Calculated properties

wurtzite AlN (P63mc), C on N's site next to C on N's site, charge -1, spin 1/2, about Cs symmetry, nucleus: Al with 1 C at 1.91 Å and 3 N at 1.91 to 1.93 Å, 1.91 Å from the atom with the most spin
functional: PBEsol on HSE06 geometries
remark: the isotropic part lacks core polarization
²⁷Al Fermi contact coupling A_iso: 10.9 MHz
²⁷Al anisotropic hyperfine constant b (A∥ = a + 2b): 1.82 MHz